Compound	Symmetry	Case	Functional	Result
Y₂CF₂	-	film, in (112̄0) orientation,, ca. 7 Å thick, in the ordered crystal's own setting, outermost Y sites occupied by Sc	DFT-PBEsol	mean nearest-neighbour distance 2.155 Å; out-of-plane distance between the outermost atoms 5.601 Å; separation between a replacement atom and the closest atom in the rest of the thin film 2.119 Å
Tl₂ZrSe₃(010)	P2₁/m	thickness t = 6.0 Å	DFT-HSE06	mean nearest-neighbour distance 2.671 Å; separation of the film's two opposite outermost atomic planes 7.315 Å; shortest interatomic distance d_min 2.431 Å
Mg₃Pd₄Al₂(0001)	P3̄m1	thickness t = 8.4 Å	DFT-r2SCAN	mean nearest-neighbour distance 2.625 Å; separation of the film's two opposite outermost atomic planes 7.130 Å; shortest interatomic distance d_min 2.546 Å
Fe₅Ga(100)	C2/m	thickness t = 6.9 Å	DFT-r2SCAN	mean nearest-neighbour distance 2.386 Å; separation of the film's two opposite outermost atomic planes 5.650 Å; shortest interatomic distance d_min 2.302 Å